r2SCANh gives tetragonal Mg8Cd4Zn3SnS16 (space group I-4m2) a calculated band gap with SOC of 1.69 eV, a D_calc of 3.29 g cm⁻³ and an energy relative to competing phases of 66 meV per atom.
HSE06 hybrid DFT gives monoclinic Lu16Zr15TiO56 (space group Cm) a calculated Eg of 5.83 eV.
r2SCAN meta-GGA predicts that monoclinic C4N5S3 (space group P21/c) has an optical dielectric constant calculated with r2SCAN of 6.52.
r2SCAN meta-GGA predicts that rhombohedral La3InO6 (space group R-3) has a mean atomic volume of 16.9 Å^3/atom.
r2SCAN meta-GGA predicts that a (001)-oriented surface of tetragonal ThSnSe (space group P4/nmm) has a non-dissociative CO2 adsorption energy with the r2SCAN functional of -0.41 eV.
r2SCAN+rVV10 predicts that monoclinic ZnAuInSe3 (space group Cm) has a D_calc of 6.64 g cm⁻³, an energy relative to competing phases of 99 meV per atom, a cohesive energy of 3.19 eV atom⁻¹ and an electronic density of states at the Fermi level N(EF) of 0.01 per eV per atom.
r2SCAN meta-GGA gives Ba3RhZn3 (space group C2/m) an E_form of -0.26 eV atom⁻¹.
r2SCAN meta-GGA gives CaNiSn3 (space group Cmmm) a mean atomic volume of 24.0 Å^3/atom.
r2SCAN meta-GGA predicts that brannerite CeTi2O6 has a bulk modulus of 156 GPa.
r2SCAN meta-GGA predicts that the neutral O vacancy in M'-YTaO4 has a ΔM_tot per vacancy of 0.00 Bohr magnetons.
r2SCAN+rVV10 predicts that the (102) surface of BaAg6Sn2 (space group P4/mmm) has a WF of 3.91 eV.
r2SCAN+rVV10 predicts that tetragonal La16CoCu15Sb32 (space group I-42m) (remark: the magnetic order is undecided) has a maximum on-site magnetic moment of 1.88 Bohr magnetons, a magnetisation μ0M of 0.00 T, a magnitude of the spin polarization at the Fermi level of 0.00 % and a lowest energy among non-FM spin configurations, referenced to FM of -2 meV per magnetic atom.
HSE06 hybrid DFT gives trigonal Mn3Nb6O11 (space group P-3m1) a maximum on-site magnetic moment of 4.21 Bohr magnetons, a magnetisation μ0M of 0.00 T and a lowest energy among non-FM spin configurations, referenced to FM of -35 meV per magnetic atom.
r2SCAN meta-GGA gives a (100)-oriented surface of cubic RuTeSe (space group P213) an ionisation energy of 5.09 eV.
r2SCAN meta-GGA gives an interstitial Be atom in α-Si3N4 a binding energy of a single interstitial Be atom of -4.64 eV, a change in cell volume induced by one extra beryllium atom of 3.2 Å³ and a net spin moment change of the simulation cell after inserting one beryllium atom of 0.00 Bohr magnetons.
r2SCAN+rVV10 predicts that monoclinic Zn(IO3)(OH) (space group Cc) has a D_calc of 4.44 g cm⁻³, an energy relative to competing phases of 56 meV per atom and a cohesive energy of 3.26 eV atom⁻¹.
r2SCAN meta-GGA gives a (111)-oriented surface of L12 FeNi3 a F adsorption energy (r2SCAN) of -0.791 eV.
r2SCAN meta-GGA gives a (110)-oriented surface of tetragonal In2GeSe (space group I-42d) a specific surface energy of 0.48 J/m².
r2SCAN meta-GGA predicts that monoclinic Y5Re2O12 (space group C2/m) has a D_calc of 6.74 g cm⁻³, an energy relative to competing phases of -15 meV per atom and a cohesive energy of 6.86 eV atom⁻¹.
the study of a defect in HSE06 (with r2SCAN's lattice and size correction) gives Ta replacing Te in monoclinic Bi2W3O10(TeO3)2 (space group C2/c) a donor level below the CBM (HSE06) of 1.01 eV, a HSE06 defect acceptor level above the VBM of 3.42 eV and a HSE06 depth of the defect's deepest level from the nearer band edge of 1.01 eV.
DFT-LDA predicts that AlB2-type ZrB2 has a magnetization M of 0.00 μB per atom.
DFT-LDA predicts that Y20MnSi11 (space group Amm2) has a calculated Eg of 0.00 eV.
r2SCAN+rVV10 gives kesterite Cu2CdSnSe4 a modulus of rigidity of 21 GPa and a Young's modulus E of 58 GPa.
r2SCAN+rVV10 predicts that tetragonal PmAgSb2 (space group P4/nmm) has a mean atomic volume of 25.1 Å^3/atom.
r2SCAN meta-GGA predicts that monoclinic ZnScGaO4 (space group P21/m) has a magnetization M of 0.00 μB per atom.
r2SCAN+rVV10 predicts that a (001)-oriented surface of tetragonal AgIn2AsS2 (space group I-4m2) has a specific surface energy of 0.38 J/m².
r2SCAN+rVV10 predicts that monoclinic CsUVO6 (space group P21/c) has a magnetization M of 0.00 μB per atom.
HSE06, as a correction to r2SCAN+U+rVV10 gives the (100) surface of MgNiSiO4 (space group Pnma) an IP_HSE06 of 6.65 eV and a HSE06 electron affinity of the most stable surface of 1.07 eV.
r2SCAN meta-GGA gives monoclinic Mg5GaSn (space group C2/m) an E_form of -0.15 eV atom⁻¹.
r2SCAN+rVV10 gives monoclinic Ni2ZrTe3 (space group P21/m) a D_calc of 6.83 g cm⁻³, an energy relative to competing phases of 22 meV per atom, a cohesive energy of 4.47 eV atom⁻¹ and an electronic density of states at the Fermi level N(EF) of 0.69 per eV per atom.
r2SCAN meta-GGA gives a (0001)-oriented surface of trigonal CaZn2Sb2 (space group P-3m1) an ionisation energy of 4.53 eV.
r2SCAN meta-GGA predicts that cubic RuBe4Zn (space group F-43m) has a mean atomic volume of 9.5 Å^3/atom.